DFT results

Q: What does DFT-PBEsol give for Y2SiGeO7 (Cm)?
A: The mean electronic relative permittivity is 3.390 and the long-wavelength refractive index (mean over directions) is 1.841.

Task: estimate the DFT-PBEsol result for MgO$_6$Sn$_2$Zn (R3).
Answer: mean electronic relative permittivity 4.303 and long-wavelength refractive index (mean over directions) 2.074

Task: estimate the DFT-PBEsol result for Al$_{10}$As$_{12}$GaIn (Amm2) (remark: doubtful).
Answer: mean electronic relative permittivity 10.14 and long-wavelength refractive index (mean over directions) 3.185

Task: estimate the DFT-PBEsol result for Sc4MgZnS8 (F-43m) (remark: doubtful).
Answer: mean electronic relative permittivity 7.268